With DFT-r2SCAN, we obtain for monoclinic Bi2Pd(SeO3)4 (10-1) in P21/c (outermost layer half a layer of Se2O4, subsurface O, Bi, O, SeO, PdO2, SeO, O, Bi, O, Se2O4 and O, from the bulk band edges) a valence band maximum below the vacuum level of 6.12 eV.